When Hf1 O8 Si1 Zr2 (Amm2) is calculated with r2SCAN meta-GGA, the electron effective mass is 0.83 m_e.
We ran GGA-PBE on trisilicon tetranitride (Fd-3m) (at the lattice parameters of Ge3N4) and found that its electron effective mass is 0.39 m_e. In the lab, Si3N4 (amorphous) shows an electron mass of 0.5 m_e (film, approximate value).
We ran PBE+D3 on cubic tripotassium antimonide (Fm-3m) (at p = 4 GPa) and found that its electron effective mass is 0.18 m_e.
We ran r2SCAN meta-GGA on Li2 O1 S1 (P63mc) and found that its electron effective mass is 0.57 m_e.